## tetragonal Rb$_{2}$NaScBr$_{6}$ (space group I4/m, No. 87), neutral interstitial H ($\mathrm{H_{i}}$), 30-atom cell
GAM results
remark: doubtful: differences from other cells or methods may come from unequal k-meshes, smearings or other settings
largest on-site spin moment: 0.336 μB